First-principles data

1. amorphous HfO2 on monolayer WSe2, Se atom (bonded to 3 W at 2.51 to 2.52 Å; 1.6 Å into the monolayer WSe2 from the interface) in a stack: HSE06 on HSE06+D3(BJ) geometries (remark: one small model of the interface) q_Se (IAO, ground state) -0.15 e